[G0W0@ωB97X-D3(BJ)//ωB97X-D3(BJ)] gaseous Ge(CF3), name: (trifluoromethyl)germanium (remark: not checked against measurements): binding energy of occupied level 1 counted down from the HOMO, degenerate levels counted once = 8.3 eV, binding energy of occupied level 2 counted down from the HOMO, degenerate levels counted once = 10.6 eV, binding energy of occupied level 3 counted down from the HOMO, degenerate levels counted once = 10.9 eV, binding energy of occupied level 4 counted down from the HOMO, degenerate levels counted once = 14.9 eV, binding energy of occupied level 5 counted down from the HOMO, degenerate levels counted once = 15.3 eV, binding energy of occupied level 6 counted down from the HOMO, degenerate levels counted once = 15.5 eV
[G0W0@ωB97X-D3(BJ)//ωB97X-D3(BJ)] gaseous MoI3, name: molybdenum triiodide (remark: not checked against measurements): binding energy of occupied level 1 counted down from the HOMO, degenerate levels counted once = 8.5 eV, binding energy of occupied level 2 counted down from the HOMO, degenerate levels counted once = 9.4 eV, binding energy of occupied level 3 counted down from the HOMO, degenerate levels counted once = 9.7 eV, binding energy of occupied level 4 counted down from the HOMO, degenerate levels counted once = 10.2 eV, binding energy of occupied level 5 counted down from the HOMO, degenerate levels counted once = 10.3 eV, binding energy of occupied level 6 counted down from the HOMO, degenerate levels counted once = 10.5 eV
[G0W0@ωB97X-D3(BJ)//ωB97X-D3(BJ)] gaseous [CuBr]2, name: copper monobromide dimer (remark: not checked against measurements): binding energy of occupied level 1 counted down from the HOMO, degenerate levels counted once = 9.0 eV, binding energy of occupied level 2 counted down from the HOMO, degenerate levels counted once = 9.1 eV, binding energy of occupied level 3 counted down from the HOMO, degenerate levels counted once = 9.5 eV, binding energy of occupied level 4 counted down from the HOMO, degenerate levels counted once = 10.2 eV, binding energy of occupied level 5 counted down from the HOMO, degenerate levels counted once = 10.3 eV, binding energy of occupied level 6 counted down from the HOMO, degenerate levels counted once = 10.3 eV
[G0W0@ωB97X-D3(BJ)//ωB97X-D3(BJ)] gaseous CH2FCHF2, name: 1,1,2-trifluoroethane: binding energy of occupied level 1 counted down from the HOMO, degenerate levels counted once = 13.0 eV, binding energy of occupied level 2 counted down from the HOMO, degenerate levels counted once = 13.9 eV, binding energy of occupied level 3 counted down from the HOMO, degenerate levels counted once = 14.9 eV, binding energy of occupied level 4 counted down from the HOMO, degenerate levels counted once = 15.3 eV, binding energy of occupied level 5 counted down from the HOMO, degenerate levels counted once = 16.0 eV, binding energy of occupied level 6 counted down from the HOMO, degenerate levels counted once = 17.6 eV
[G0W0@ωB97X-D3(BJ)//ωB97X-D3(BJ)] gaseous C6H5Cl, name: chlorobenzene: binding energy of occupied level 1 counted down from the HOMO, degenerate levels counted once = 9.2 eV, binding energy of occupied level 2 counted down from the HOMO, degenerate levels counted once = 9.7 eV, binding energy of occupied level 3 counted down from the HOMO, degenerate levels counted once = 11.6 eV, binding energy of occupied level 4 counted down from the HOMO, degenerate levels counted once = 12.0 eV, binding energy of occupied level 5 counted down from the HOMO, degenerate levels counted once = 12.9 eV, binding energy of occupied level 6 counted down from the HOMO, degenerate levels counted once = 13.6 eV
[G0W0@ωB97X-D3(BJ)//ωB97X-D3(BJ)] gaseous GeHBr3, name: tribromogermane: binding energy of occupied level 1 counted down from the HOMO, degenerate levels counted once = 10.9 eV, binding energy of occupied level 2 counted down from the HOMO, degenerate levels counted once = 11.1 eV, binding energy of occupied level 3 counted down from the HOMO, degenerate levels counted once = 11.6 eV, binding energy of occupied level 4 counted down from the HOMO, degenerate levels counted once = 13.4 eV, binding energy of occupied level 5 counted down from the HOMO, degenerate levels counted once = 14.0 eV, binding energy of occupied level 6 counted down from the HOMO, degenerate levels counted once = 18.4 eV
[G0W0@ωB97X-D3(BJ)//ωB97X-D3(BJ)] gaseous HfClBr3, name: tribromochlorohafnium (remark: not checked against measurements): binding energy of occupied level 1 counted down from the HOMO, degenerate levels counted once = 11.2 eV, binding energy of occupied level 2 counted down from the HOMO, degenerate levels counted once = 11.9 eV, binding energy of occupied level 3 counted down from the HOMO, degenerate levels counted once = 12.5 eV, binding energy of occupied level 4 counted down from the HOMO, degenerate levels counted once = 12.8 eV, binding energy of occupied level 5 counted down from the HOMO, degenerate levels counted once = 13.0 eV, binding energy of occupied level 6 counted down from the HOMO, degenerate levels counted once = 13.9 eV
[G0W0@ωB97X-D3(BJ)//ωB97X-D3(BJ)] gaseous MgCl(NEt2), name: chloro(diethylamido)magnesium: binding energy of occupied level 1 counted down from the HOMO, degenerate levels counted once = 7.9 eV
[G0W0@ωB97X-D3(BJ)//ωB97X-D3(BJ)] gaseous ZnCl(NEtMe), name: chloro(ethylmethylamido)zinc: binding energy of occupied level 1 counted down from the HOMO, degenerate levels counted once = 8.2 eV
[G0W0@ωB97X-D3(BJ)//ωB97X-D3(BJ)] gaseous CrCp(CO)2(NO), name: dicarbonyl(cyclopentadienyl)(nitrosyl)chromium (remark: not checked against measurements): binding energy of occupied level 1 counted down from the HOMO, degenerate levels counted once = 7.6 eV, binding energy of occupied level 2 counted down from the HOMO, degenerate levels counted once = 8.3 eV, binding energy of occupied level 3 counted down from the HOMO, degenerate levels counted once = 8.4 eV, binding energy of occupied level 4 counted down from the HOMO, degenerate levels counted once = 9.8 eV, binding energy of occupied level 5 counted down from the HOMO, degenerate levels counted once = 13.5 eV, binding energy of occupied level 6 counted down from the HOMO, degenerate levels counted once = 14.1 eV
[G0W0@ωB97X-D3(BJ)//ωB97X-D3(BJ)] gaseous Zn(allyl)Me, name: (allyl)(methyl)zinc: binding energy of occupied level 1 counted down from the HOMO, degenerate levels counted once = 8.5 eV
[G0W0@ωB97X-D3(BJ)//ωB97X-D3(BJ)] gaseous IrCp(CO)(NH3), name: ammine(carbonyl)(cyclopentadienyl)iridium (remark: not checked against measurements): binding energy of occupied level 1 counted down from the HOMO, degenerate levels counted once = 6.1 eV, binding energy of occupied level 2 counted down from the HOMO, degenerate levels counted once = 7.1 eV, binding energy of occupied level 3 counted down from the HOMO, degenerate levels counted once = 8.0 eV, binding energy of occupied level 4 counted down from the HOMO, degenerate levels counted once = 8.6 eV, binding energy of occupied level 5 counted down from the HOMO, degenerate levels counted once = 9.4 eV, binding energy of occupied level 6 counted down from the HOMO, degenerate levels counted once = 9.8 eV
[G0W0@ωB97X-D3(BJ)//ωB97X-D3(BJ)] gaseous PbF2, name: lead difluoride: binding energy of occupied level 1 counted down from the HOMO, degenerate levels counted once = 11.7 eV
[G0W0@ωB97X-D3(BJ)//ωB97X-D3(BJ)] gaseous MeNHNH2, name: methylhydrazine: binding energy of occupied level 1 counted down from the HOMO, degenerate levels counted once = 9.6 eV, binding energy of occupied level 2 counted down from the HOMO, degenerate levels counted once = 10.2 eV, binding energy of occupied level 3 counted down from the HOMO, degenerate levels counted once = 13.9 eV, binding energy of occupied level 4 counted down from the HOMO, degenerate levels counted once = 14.7 eV, binding energy of occupied level 5 counted down from the HOMO, degenerate levels counted once = 16.0 eV, binding energy of occupied level 6 counted down from the HOMO, degenerate levels counted once = 16.6 eV
[G0W0@ωB97X-D3(BJ)//ωB97X-D3(BJ)] gaseous SnCl4(py), name: tetrachloro(pyridine)tin: binding energy of occupied level 1 counted down from the HOMO, degenerate levels counted once = 10.8 eV
[G0W0@ωB97X-D3(BJ)//ωB97X-D3(BJ)] gaseous GeMe(CF3), name: methyl(trifluoromethyl)germanium: binding energy of occupied level 1 counted down from the HOMO, degenerate levels counted once = 9.5 eV, binding energy of occupied level 2 counted down from the HOMO, degenerate levels counted once = 11.3 eV, binding energy of occupied level 3 counted down from the HOMO, degenerate levels counted once = 14.6 eV, binding energy of occupied level 4 counted down from the HOMO, degenerate levels counted once = 14.7 eV, binding energy of occupied level 5 counted down from the HOMO, degenerate levels counted once = 14.7 eV, binding energy of occupied level 6 counted down from the HOMO, degenerate levels counted once = 15.4 eV